DFT results

DFT-r2SCAN run on YbZr₂H₇ (I4mm, no. 107) finished: R(450 nm) = 38 %, R(550 nm) = 38 %, R(633 nm) = 44 %, R(650 nm) = 45 %
DFT-r2SCAN run on Pd₇SbP₂ (I4/mmm, no. 139) finished: λ at the reflectance dip = 440 nm, dip reflectivity R_dip = 39 %
r2SCAN+rVV10 run on Cu₂Mg₂(PO₄)₂(OH)₂·5H₂O (C2/c, no. 15) finished: energy above the ground-state hull = 1 meV atom⁻¹, cohesive energy Ec = 4.35 eV per atom, density = 2.85 g cm⁻³; vs experimental value: density 2.782 g/cm³ (nissonite, X-ray density)
r2SCAN+rVV10 run on Rb₄LiPa₃S₈ (R3̄m, no. 166) finished: Rb 4p electron count per atom (filled states) = 6.0, Rb 4p-band center vs. EF (occupied states) = -12.59 eV, Pa 6d electron count per atom (filled states) = 2.5, Pa 5f electron count per atom (filled states) = 1.8, Pa 5f-band center vs. EF (occupied states) = -1.40 eV, S 3p electron count per atom (filled states) = 4.7
DFT-r2SCAN run on NiHf₂S₄ (C2/m, no. 12) finished: DOS at EF with SOC = 0.20 per eV per atom, cohesion energy calculated with SO coupling = 5.48 eV per atom
DFT-r2SCAN run on Dy2B4O9 (P-1) finished: volume = 9.1 Å^3/atom
DFT-r2SCAN run on KCeON (R3m, no. 160) finished: electron effective mass for density of states calculations = 16 m_e, effective conduction band density of states (300 K) = 1.6e+21 cm^-3, energy of the next conduction band above the lowest one = 0.20 eV, hole mass = 3.3 m_e, hole DOS mass mdh = 12 m_e, effective DOS Nv (T = 300 K) = 1e+21 cm^-3
r2SCAN+rVV10 run on C₃₀H₂₈N₂O₄S₄ (P1̄, no. 2) finished: N 2p electron count per atom (filled states) = 3.0, band center ε_2p − E_VBM of occupied N states = -5.25 eV, S 3p electron count per atom (filled states) = 3.7, band center ε_3p − E_VBM of occupied S states = -4.30 eV
DFT-r2SCAN run on La12Ni5Sn (Immm) finished: ⟨V_Bader⟩(La) = 29.5 Å³, ⟨V_Bader⟩(Ni) = 24.2 Å³, ⟨V_Bader⟩(Sn) = 46.5 Å³
DFT-r2SCAN run on GaTi2S4 (Fd-3m) finished: PDOS(EF) of gallium 4s orbitals per eV per atom of Ga = 0.038, PDOS(EF) of gallium 4p orbitals per eV per atom of Ga = 0.034, PDOS(EF) of titanium 3d orbitals per eV per atom of Ti = 0.39, PDOS(EF) of sulfur 3p orbitals per eV per atom of S = 0.022
DFT-r2SCAN run on SnTaSe₂ (C2, no. 5), 119Sn nuclear gamma resonance (NGR) spectrum finished: mean isomer shift δ with respect to CaSnO₃ or SnO₂ = 2.99 mm/s
DFT-r2SCAN run on LaCoCuSi₂ (I4̄m2, no. 119) finished: relative change in magnetic moment per unit volumetric strain, (dM/M)/(dV/V) = 0.77, bulk modulus under hydrostatic loading = 114 GPa
DFT-r2SCAN run on Rb₂KHg₂F₇ (I4/mmm, no. 139) finished: ab-plane effective electron mass = 0.49 m_e, c-axis electron effective mass = 0.74 m_e
DFT-r2SCAN run on YSc₅Au₆ (Immm, no. 71) finished: ε′(633 nm) = -3.5, imaginary dielectric function ε2(633 nm) = 6.6
r2SCAN shifted to the HSE06 gap with spin–orbit coupling run on Cs2UO2F4 (C2/m) finished: n∞ = 1.59, high-frequency dielectric constant ε∞ = 2.53, optical constant n at 589 nm = 1.60, long-wavelength refractive-index anisotropy = 0.137, birefringence (λ = 589 nm) = 0.142, Abbe number Vd = 64
DFT-r2SCAN run on Ti₂Nb₆Mo (P1̄, no. 2) finished: spectral width of the hyperbolic regime = 0.00 eV, average interband ε₂ between 800 and 2500 nm = 58